DFT results

gaseous BMe2(OCH2CF3)⁺, doublet, cation of: dimethyl(2,2,2-trifluoroethoxy)borane; ωB97X-D3(BJ); Hirshfeld partial charge on boron: 0.33 e; least positive q_Hirshfeld on one Me ligand: 0.22 e; maximum Hirshfeld charge on a single methyl ligand: 0.28 e; Hirshfeld charge on the 2,2,2-trifluoroethoxo ligand: 0.17 e; Hirshfeld spin population ρ_spin(B): 0.16; Hirshfeld spin population per methyl ligand (minimum value): 0.26
gaseous B(vinyl), name: vinylboron; ωB97X-D3(BJ); Hirshfeld partial charge on boron: -0.01 e; Hirshfeld charge on the vinyl group: 0.01 e
gaseous BH2(SiH3)⁻, doublet, anion of: (silyl)borane; ωB97X-D3(BJ); Hirshfeld partial charge on boron: -0.34 e; Hirshfeld charge q per single-atom H ligand on the central B: -0.14 e; Hirshfeld partial charge on the silyl ligand: -0.39 e; Hirshfeld spin population ρ_spin(B): 0.64; Hirshfeld Nα − Nβ for each terminal H on the central B: 0.05; Hirshfeld spin population on the SiH₃ ligand: 0.26
gaseous BO(OH), name: hydroxooxoboron; ωB97X-D3(BJ); Hirshfeld partial charge on boron: 0.40 e; Hirshfeld partial charge on the terminal oxygen bound to the central boron: -0.40 e; total Hirshfeld charge on the hydroxido ligand: -0.01 e